Crystal; Symmetry; Case; Functional; Ionization energy [eV]
LaBrI2 (010) surface; P2_1/m; 11.4 Å film; r2SCAN+D4; 6.21
Rb2ZrCl4Br2; I4/m; (101) surface, 11.9 Å film; GGA-PBEsol; 6.62
BaCaZnP2 (100) surface; Cmc2_1; 6.3 Å film; HSE12s+SOC; 3.81
ordered Cd0.8Zn0.2Se0.4Te0.6 (010) surface; Imm2; 6.6 Å film; optB88-vdW; 5.42